DFT results

Q: What does hybrid DFT (HSE06) give for FH3La4Se2Te2 in Cm, no. 8?
A: The calculated band gap is 2.23 eV.